compound	symmetry	system	functional	remark	result
GaCd2LiS4	I-42m, No. 121	neutral Li vacancy (V_Li), 32-atom supercell, elemental reference states	DFT-r2SCAN	-	formation energy E_f 4.0 eV
Pd3Co2	R-3m, No. 166	neutral Co vacancy (V_Co), Pd-rich limit, 35-atom supercell	DFT-r2SCAN	doubtful: the cells may differ in a second way, such as a distortion that only some of them made, so their differences needn't come from the stated change	formation energy E_f 1.2 eV
Ga5YLa4	P4/mmm, No. 123	-	PET-MAD-S 1.6 (machine-learned potential)	doubtful: it relaxed to a cell whose proportions differ from the given one's by over 8%	bulk elastic modulus 44 GPa
AlFe2Ge	Fm-3m, No. 225	Ge-site Si (Si_Ge), 1 in every 8 substituted	DFT-r2SCAN	-	unit-cell edge length a 5.647 Å; average distance from the dopant site to its 8 nearest neighbors 2.423 Å; relative change in volume per atom -0.721 %
MoW3TaN5	P3m1, No. 156	-	DFT-r2SCAN	-	DOS within ~0.4 eV of EF 0.443 states/eV per atom
InLa3O3	C2/m, No. 12	neutral In vacancy (V_In), 28-atom supercell, elemental reference states	DFT-HSE06	doubtful: it includes the strain energy of another functional's geometry	formation energy E_f 1.9 eV
NbTaSc2Ge2(001) slab	P-4m2, No. 115	slab thickness = 14.7 Å	DFT (LDA)	-	work function φ 2.9 eV
Al2HfSr3O9	P-3m1, No. 164	neutral Sr vacancy (V_Sr) (site 1 of 2), supercell of 45 atoms	DFT-r2SCAN	-	average outward displacement of the defect's nearest neighbors 0.076 Å; largest atomic shift in the host crystal 0.094 Å
Cu2ZnSnS4	I-4	Te substituting for Zn, 1 in 4	DFT-r2SCAN	-	ΔE_sub 3.9 eV
Rh6Ca2B	Fm-3m, No. 225	neutral B vacancy (V_B), 36-atom supercell, elemental reference states	DFT-HSE06	doubtful: it includes the strain energy of another functional's geometry	formation energy E_f 2.9 eV
Cu2Ag(101) slab	I4/mmm, No. 139	slab thickness = 10.6 Å	DFT-r2SCAN	-	average nearest-neighbor distance ⟨dNN⟩ 2.518 Å; slab thickness d between the centres of the outermost atoms 9.150 Å; minimum interatomic distance 2.412 Å
SnPb4SSe4(100) slab	I4/m, No. 87	slab thickness = 9.5 Å	DFT (LDA)	doubtful: it includes the strain energy of another functional's geometry	E_surf 0.5 J m-2